First-principles data

- Si₃GeP₄SeO [#1]: GGA-PBE volume per atom 20.8 Å3/atom
- TiIn₂MnO₆ [#187], same cell size and shape as CoIn₂TiO₆: GGA-PBEsol total magnetic moment per atom 0.35 Bohr magnetons per atom